Calculated properties

| Compound | System | Method | Remark | Result |
|---|---|---|---|---|
| adsorbed Mo(cyclo-C(CH2)CHCHCHCHCH) on the (110) facet of molybdenum | - | rev-vdW-DF2 | - | q_Bader(ads) -1.41 e; work function shift on adsorption at 1 adsorbate per 1.12 nm² -0.94 eV; ω_max of the adsorbate (harmonic) 3066 cm-1 |
| the reaction RuH2(PF3)3* → RuH(PF3)3* + H* on Ru/Si-terminated CsCl-type RuSi(110) | - | optB88-vdW//rev-vdW-DF2 | the same calculation in rev-vdW-DF2 missed its lab check | barrier height from the adsorbed reactant to the transition state 0.41 eV |
| non-crystalline In-Ga oxide of metal composition In:Ga = 1:5 | Ga atom (neighbours O at 1.82, 1.88, 1.90, 1.91 and 2.34 Å; nearest metal Ga at 2.77 Å; 4.6 Å from the defect) at an O vacancy (charge +1; the missing O was bonded to 3 Ga; nearest metals Ga at 1.8 Å, Ga at 1.8 Å, Ga at 2.1 Å, Ga at 3.6 Å and Ga at 3.7 Å) | DFT-r2SCAN | not checked against measurements; a learned potential made the glass; this method's Ga and In couplings were 30 to 70% too small in two measured radicals; the isotropic part lacks core polarization; this form is never the stable one in HSE06 | ⁶⁹Ga isotropic hyperfine coupling constant 119 MHz; ⁶⁹Ga principal hyperfine coupling (smallest in magnitude) 116 MHz; intermediate-magnitude principal value of the ⁶⁹Ga hyperfine tensor 116 MHz; ⁶⁹Ga HFC tensor principal value of greatest magnitude 123 MHz |
| amorphous In-Zn oxide (In:Zn = 2:1) | Zn atom (bonded to 4 O; 3.42 Å from the defect) at an O vacancy holding one H (charge +1; as H on metal; the missing O was bonded to 2 In and 2 Zn; nearest metals In at 2.1 Å, Zn at 2.2 Å, Zn at 2.6 Å, In at 2.6 Å and Zn at 3.3 Å) | DFT-r2SCAN | such values missed their lab check; a learned potential made the glass | ⁶⁷Zn C_Q 31.7 MHz; EFG tensor asymmetry 0.63 |
| the gas-phase dissociative electron attachment e⁻ + GeEtCl3 → GeEtCl2 + Cl⁻ | - | ωB97M-V//ωB97X-D3(BJ) | not checked against measurements | thermochemical reaction threshold ΔE(0 K) 0.42 eV |
| indium-doped wurtzite Al0.75Sc0.25N (8.33% of cation sites) | fully relaxed, single Al32Sc12In4N48 SQS, single domain | DFT (LDA) | not checked against measurements | stiffness matrix element C11 310 GPa; stiffness matrix element C12 149 GPa; stiffness matrix element C13 132 GPa; stiffness matrix element C33 238 GPa; stiffness matrix element C44 93 GPa |
| Ru(0001)-(2×2)-O surface (0.25 ML, hcp sites) | reaction TiCl4 → TiCl3* + Cl* (dissociative adsorption), 1.01 nm² slab cell | RPBE//r²SCAN+rVV10 | not checked against measurements | reactant adsorption energy (negative if bound) -0.39 eV; reaction energy relative to the separated reactants -0.13 eV; ΔE_rxn from the separated reactants to the product, at the most favourable site found -0.47 eV |
| N dangling bond (backed by two Si) with O in place of the N near the interface of Si4O5N2 on Si(001) | 4.5 Å from interface 2 on the amorphous Si4O5N2 side | DFT-r2SCAN | one site in one model; shallow levels aren't counted | thermodynamically stable charge state across the entire band gap of Si 0.00 e |
| amorphous oxide with a metal composition of In:Ga:Zn = 2:1:3 | O atom (bonded to 1 In and 3 Zn; 3.96 Å from the defect) at interstitial H (charge -1; as a hydroxyl; nearest metals Zn at 2.5 Å, Zn at 2.6 Å, In at 2.7 Å, In at 2.9 Å and Zn at 2.9 Å) | DFT-r2SCAN | not checked against measurements; a learned potential made the glass; it may ionize in a larger cell; metals trap two of the electrons, and in HSE06 such forms are almost never as stable as charge +1; without the cell's charged background, about 0.2 eV higher per unit of positive charge; with the core hole its sign may differ | initial-state O 1s binding energy relative to the average for oxygen in the defect-free film -0.10 eV; initial-state oxygen 1s core-electron binding energy minus that of the same atom without the defect -0.10 eV |
| amorphous SiO2 with 4.1 OH per nm² | reaction O-H* + O-Si(nPr)(OMe)2* → (O)2Si(nPr)(OMe)* + MeOH (later ligand exchange; following O-H* + Si(nPr)(OMe)3 → O-Si(nPr)(OMe)2* + MeOH; the grafted Si is bonded to one O of the surface), 1.45 nm² cell | r²SCAN+rVV10 | one patch of a glass that a learned potential made; the saddle covers only part of the step | ΔZPE‡ -0.12 eV |
| electron-induced loss of a singly charged fluorine cation from gas-phase InHFCl leaving neutral InHCl and 2 free electrons | - | r²SCAN-D4//ωB97X-D3(BJ) | not checked against measurements | thermochemical reaction threshold ΔE(0 K) 22.25 eV |
| interstitial C solute at the asymmetric Σ75 CSL boundary (3 -4 0)/(2 -11 10) (misorientation angle 52.2°) in CsCl-structure RuAl | 125 sites prescreened with a machine-learned potential, this one at rank 1 from the most stable, 0.75 solute atoms per square nanometre | DFT-r2SCAN | - | min. C-Ru interatomic distance, d_min 2.02 Å; carbon solute atomic volume from Voronoi tessellation 10.0 Å³ |